Crystal, Symmetry, Case, Method, Remark, Result
B-Nb₂O₅, C2/c, Fᵢ, DFT-r2SCAN, the guest may have taken a host atom's site, "net atomic charge of F from Bader analysis, defect charge state +4 -0.72 e; net atomic charge of F from Bader analysis, defect charge state +3 -0.73 e; net atomic charge of F from Bader analysis, defect charge state +2 -0.73 e; net atomic charge of F from Bader analysis, defect charge state +1 -0.73 e"
zincblende BP, -, F_P, DFT-r2SCAN, this charge state isn't settled, "net atomic charge of F from Bader analysis, defect charge state +2 -0.84 e"